{"formula": "TiTaO4", "sg": "P-421m", "xc": "r²SCAN+U, quasi-harmonic to first order", "mean linear thermal expansivity α (r2SCAN+U, T = 300 K) [×10⁻⁶ K⁻¹]": 3.5, "average linear CTE (300–1000 K, r2SCAN+U) [×10⁻⁶ K⁻¹]": 4.6, "thermodynamic Grüneisen parameter at 300 K from r2SCAN with a Hubbard U correction": 0.85, "thermal pressure coefficient (∂P/∂T)_V at 300 K (r2SCAN+U) [MPa/K]": 2.34}
{"formula": "AlTiSbO6", "sg": "P42nm", "xc": "r²SCAN+U, quasi-harmonic to first order", "mean linear thermal expansivity α (r2SCAN+U, T = 300 K) [×10⁻⁶ K⁻¹]": 4.9, "average linear CTE (300–1000 K, r2SCAN+U) [×10⁻⁶ K⁻¹]": 6.5, "thermodynamic Grüneisen parameter at 300 K from r2SCAN with a Hubbard U correction": 1.13, "thermal pressure coefficient (∂P/∂T)_V at 300 K (r2SCAN+U) [MPa/K]": 3.17}
{"formula": "MgTi(BO3)2", "sg": "R-3", "xc": "r²SCAN+U, quasi-harmonic to first order", "mean linear thermal expansivity α (r2SCAN+U, T = 300 K) [×10⁻⁶ K⁻¹]": 7.3, "average linear CTE (300–1000 K, r2SCAN+U) [×10⁻⁶ K⁻¹]": 9.1, "thermodynamic Grüneisen parameter at 300 K from r2SCAN with a Hubbard U correction": 1.16, "thermal pressure coefficient (∂P/∂T)_V at 300 K (r2SCAN+U) [MPa/K]": 3.21}
{"formula": "MgRh2TiO6", "sg": "R3", "xc": "r²SCAN+U, quasi-harmonic to first order", "mean linear thermal expansivity α (r2SCAN+U, T = 300 K) [×10⁻⁶ K⁻¹]": 5.4, "average linear CTE (300–1000 K, r2SCAN+U) [×10⁻⁶ K⁻¹]": 7.0, "thermodynamic Grüneisen parameter at 300 K from r2SCAN with a Hubbard U correction": 1.15, "thermal pressure coefficient (∂P/∂T)_V at 300 K (r2SCAN+U) [MPa/K]": 3.35}